Ti at the Σ5 (310)[001] symmetric tilt grain boundary in fcc Cu, one solute atom per 0.81 nm² by RPBE (remark: the same calculation in r2SCAN missed its lab check) => lowest segregation energy, referenced to a substitutional site in bulk Cu (negative values favour segregation) -0.65 eV